At the r²SCAN+rVV10 level, the (210) face of tetragonal Cd₄MnTe₅ (I4̄, no. 82) shows a surface energy γ of 0.40 J/m^2.

At the r²SCAN level, the (11-1) surface of Pb5Zr2Ti3O15 (Cm) shows a surface energy γ of 0.96 J/m^2.

At the r²SCAN+rVV10 level, the (110) face of cubic HgIn₂S₄ (Fd3̄m, no. 227) (remark: may be polar) shows a surface energy γ of 0.63 J/m^2.

According to r²SCAN+rVV10, the (102̄) face of monoclinic P₄S₄ (P2₁/c, no. 14) has a surface energy γ of 0.16 J/m^2.

According to r²SCAN+rVV10, the (321) face of tetragonal SiZr₂ (I4/mcm, no. 140) has a surface energy γ of 2.45 J/m^2.

At the r²SCAN level, the (01-15) surface of Y2Co15Ga2 (R-3m) shows a surface energy γ of 2.05 J/m^2.

At the r²SCAN level, the (010) face of orthorhombic In₂Sc (Cmmm, no. 65) shows a surface energy γ of 0.94 J/m^2.

According to r²SCAN, the (101) face of monoclinic Cd₂PSb₃Si₂ (C2, no. 5) has a surface energy γ of 0.54 J/m^2.

According to r²SCAN, the (211) face of monoclinic CrFeO₆Y₂ (P2₁/c, no. 14) has a surface energy γ of 1.49 J/m^2.

According to r²SCAN, the (101) face of orthorhombic Ge₂MgY₂ (Cmmm, no. 65) has a surface energy γ of 1.03 J/m^2.

According to r²SCAN+rVV10, the (201) face of orthorhombic BaSb₃Sr (Pnna, no. 52) (remark: perhaps lowered by a distortion) has a surface energy γ of 0.57 J/m^2.

According to r²SCAN, the (211) face of cubic Ti₃W₁₃ (Pm3̄m, no. 221) has a surface energy γ of 3.55 J/m^2.

At the r²SCAN level, the (101̄1) face of trigonal HfN₂Zr₃ (P3̄m1, no. 164) shows a surface energy γ of 1.90 J/m^2.

At the r²SCAN level, the (118) surface of Ni2Pd (I41/amd) shows a surface energy γ of 1.79 J/m^2.

At the r²SCAN+rVV10 level, the (100) surface of Rb2InGe4As7 (Cm) shows a surface energy γ of 0.33 J/m^2.

According to r²SCAN, the (111̄) face of monoclinic LuMoO₄ (C2/c, no. 15) has a surface energy γ of 1.17 J/m^2.

According to r²SCAN, the (010) surface of Sr2InTaO6 (P21/c) has a surface energy γ of 1.36 J/m^2.

According to r²SCAN+rVV10, the (111) face of tetragonal SeSnTh (P4/nmm, no. 129) has a surface energy γ of 1.06 J/m^2.

At the r²SCAN+rVV10 level, the (101̄1) face of rhombohedral FeSb₂Se₄ (R3̄m, no. 166) shows a surface energy γ of 0.33 J/m^2.

According to r²SCAN, the (001) surface of Lu2Cu2O5 (Pna21) has a surface energy γ of 1.17 J/m^2.

According to r²SCAN+rVV10, the (110) face of tetragonal HgSe₄SiTl₂ (I4̄2m, no. 121) (remark: may be polar) has a surface energy γ of 0.64 J/m^2.

According to r²SCAN+rVV10, the (010) face of orthorhombic Nd₂SSi (Cmcm, no. 63) has a surface energy γ of 0.79 J/m^2.

At the r²SCAN level, the (121) face of orthorhombic Rh₂Sr₂Zn (Immm, no. 71) shows a surface energy γ of 0.87 J/m^2.

At the r²SCAN level, the (132) face of orthorhombic InMg₃Rh (Cmcm, no. 63) shows a surface energy γ of 1.09 J/m^2.

At the r²SCAN level, the (100) face of InNaO₆Si₂ pyroxene shows a surface energy γ of 1.17 J/m^2.

At the r²SCAN level, the (101) face of monoclinic Au₂CoO₅ (C2, no. 5) shows a surface energy γ of 0.21 J/m^2.

According to r²SCAN+rVV10, the (010) face of monoclinic Al₂GaSb₃ (Cc, no. 9) has a surface energy γ of 0.71 J/m^2.

At the r²SCAN+rVV10 level, the (100) face of triclinic Al₈CoIn₃Sb₁₂ (P1, no. 1) shows a surface energy γ of 0.79 J/m^2.

According to GGA-PBEsol, the (1̄11) face of triclinic La₁₇O₃₆SbSc₆ (P1, no. 1) (remark: may be polar) has a surface energy γ of 0.98 J/m^2.

At the r²SCAN+rVV10 level, the (013) face of monoclinic Al₃GaN₄ (Pm, no. 6) shows a surface energy γ of 2.58 J/m^2.

At the r²SCAN level, the (100) face of tetragonal BO₂Tl (P4₁, no. 76) shows a surface energy γ of 0.20 J/m^2.

According to r²SCAN, the (0001) face of hexagonal Ag₃Y₇ (P6₃mc, no. 186) has a surface energy γ of 1.09 J/m^2.